crystal	symmetry	system	theory	remark	result
HfN	Fm-3m	unsupported (110) film with a thickness of 0.64 nm, made, 4-layer slab at 300 K, current in the [1-10] direction	PBEsol + non-self-consistent spin-orbit coupling on rescaled r2SCAN geometries	not checked against measurements; functionals differ widely on its moments; very sensitive to the Fermi level; run without spin, though it may be magnetic	Sharvin conductance per unit width 6.06 G₀/nm; Sharvin conductance per unit cross section GSh/A 0.740 ×10¹⁵ S/m²; ballistic conductance per area normalized to the bulk value 0.645; ratio of electrical conductivity to that of the bulk for a common constant relaxation time 0.328
ZrSiO4	I41/amd	La on Zr's site next to interstitial H, charge 0, C1 symmetry, local vibrational mode: the 2nd highest of 4, a bend or wag of H across its bond to O	PBEsol at r2SCAN's lattice	-	harmonic vibrational frequency (96-site supercell, single k-point) 1247 1/cm
clean (0001) surface of ruthenium	-	band of the C-C stretch of CH bonded to two C and Ru (mixed with the bend of CH bonded to two C and Ru; the 2nd highest in wavenumber of 5 such; 2 modes per cell) at the reacting site after the step RuCp2 → Ru(C5H5)* + C5H5*, slab model with a cell area of 1.0 nm²	r2SCAN+rVV10	such values missed their lab check in r2SCAN+rVV10; the product may have lower forms	intensity-weighted mean harmonic frequency 1300 1/cm; vibrational wavenumber in the harmonic approximation with hydrogen exchanged for deuterium 1245 1/cm
gaseous CuCp(py)	-	name: (cyclopentadienyl)(pyridine)copper	G0W0@ωB97X-D3(BJ)//ωB97X-D3(BJ)	not checked against measurements	ionization energy of occupied level 13, counted from the highest, degenerate levels grouped 14.6 eV; ionization energy of occupied level 14, counted from the highest, degenerate levels grouped 15.2 eV; ionization energy of occupied level 15, counted from the highest, degenerate levels grouped 15.7 eV; ionization energy of occupied level 16, counted from the highest, degenerate levels grouped 16.4 eV; ionization energy of occupied level 17, counted from the highest, degenerate levels grouped 16.8 eV; ionization energy of occupied level 18, counted from the highest, degenerate levels grouped 17.0 eV
c-BN	-	Mg_i, electrically neutral	HSE06 (partly with r2SCAN force constants) + T-matrix and Boltzmann transport	the same calculation in r2SCAN missed its lab check; rough, as it's largely extrapolated to long waves; from a small supercell, whose images affect the defect strongly	κ_lat(300 K) at a defect concentration of 1×10²¹ cm⁻³ 91.1 W m-1 K-1
H12Si108 model of a-Si:H with 10% H	-	reaction Si-H + HCl → Si-Cl + H2 of one molecule with one Si-H bond, cleaving one typical 1.5 Å bond, attacked Si center with r_Si–H = 1.50 Å and r_Si–Si = 2.38/2.39/2.41 Å, leaving H coordinated by 1 Si	r2SCAN on r2SCAN+rVV10 geometries	the same calculation in r2SCAN+rVV10 missed its lab check on reaction energies; a learned potential made the glass; some cells of the glass have a lower form	E(reacted glass) + E(gas-phase by-product) − E(pristine glass) − E(gas-phase reactant) -0.05 eV
Si0.5Ge0.5(100)(2×1) surface with one chlorine atom bonded to each end of every dimer	-	surface Si atom (bonded to Cl and Ge, and to 2 O of the adsorbate; 1.2 Å below the adsorbate-free surface's top heavy atom) beside reacted O3 (split into 2 × O (on Si) and O (on Ge and Si)), at a coverage of 0.82/nm²	PBEsol ΔSCF on r2SCAN+rVV10 geometries	one random arrangement of the alloy; other products may be lower	Si 2p3/2 core-level binding energy (CLBE, from the surface's pre-adsorption vacuum level, aligned to one measured peak) 107.12 eV; Si 2p3/2 core-level shift with respect to the substrate line 1.75 eV
added oxygen atom in amorphous Ru50Ti50	-	in one cell, at the most stable site, with nearby atoms Ti 1.99, Ti 2.04, Ti 2.06, Ti 2.07, Ru 2.15 Å away	r²SCAN	a learned potential made the glass	oxygen vibrational wavenumber in the fixed host (lowest of three modes) 299 1/cm; intermediate of the three vibrational eigenfrequencies of the O atom in a static host 448 1/cm; wavenumber of the highest of three localised oxygen modes in a rigid host 513 1/cm